Computed values

Q: What does MACE-MPA-0 (machine-learned potential) give for a neutral Fe interstitial in Zr2FePtSb2 in I-42d (24-atom cell, from the pure elements)?
A: The formation energy is 1.45 eV.

Task: estimate the PBEsol result for a neutral nickel monovacancy (site 3 of 4) in TiNi9Sb2 in P4/mmm, no. 123 (48-atom simulation cell, with respect to the elemental phases).
Answer: formation energy 0.68 eV

Q: What does PBEsol give for Cs2CaI4 in I4/mmm, no. 139?
A: The bulk modulus is 13 GPa.

Task: estimate the HSE06 result for a neutral hafnium monovacancy in Hf2TiTaN in P4/mmm, no. 123 (40-atom simulation cell, with respect to the elemental phases) (remark: doubtful: it includes the strain energy of another functional's geometry).
Answer: formation energy 4.89 eV

Task: estimate the r²SCAN result for the (100) surface of LiO3 in Imm2, no. 44 (8.2 Å thick film).
Answer: calculated band gap 0.00 eV

Task: estimate the PBEsol result for the (100) surface of Sc4TiN4 in I4/m, no. 87 (10.4 Å thick film).
Answer: surface energy 1.99 J/m²

Q: What does r2SCAN+SOC give for an ultrathin sheet of Co2AsTe2?
A: The density of states within about 0.4 eV of the Fermi level is 0.466 states/eV per atom.

Q: What does LDA give for the (100) surface of IrPd3 in I4/mmm, no. 139 (7.8 Å thick film)?
A: The density of states within about 0.2 eV of the Fermi level is 1.593 states/eV per atom.

Task: estimate the PBEsol result for Ti4CoPt3Si4 in Pm, no. 6.
Answer: density of states within about 0.4 eV of the Fermi level 0.573 states/eV per atom

Task: estimate the rev-vdW-DF2 result for In2S5 in C2/m, no. 12.
Answer: volume 23.6 Å³ per atom

Task: estimate the r2SCAN+SOC result for Mo substituting for V in VW in Pm-3m (1 in 16).
Answer: substitution energy -0.12 eV

Q: What does PBEsol give for the (111) surface of K2IrBr6 in Fm-3m (11.7 Å film)?
A: The surface energy is 0.08 J/m².

Q: What does r2SCAN+D3(BJ) give for the (100) surface of BaZnTiSe4 in P4/nbm, no. 125 (16.3 Å thick film)?
A: The ionization energy is 6.09 eV.

Q: What does MACE-MPA-0 (machine-learned potential) give for the (110) surface of Ru3RhAl4 in P4/mmm, no. 123 (6.3 Å thick film)?
A: The surface energy is 2.23 J/m².

Q: What does HSE06 give for the (001) surface of Mn5Co6Si in Immm, no. 71 (17.8 Å thick film) (remark: doubtful)?
A: The work function is 4.13 eV.

Q: What does HISS give for Zr3FeAl3Si2 in P-62m, no. 189?
A: The density of states within about 0.2 eV of the Fermi level is 0.404 states/eV per atom.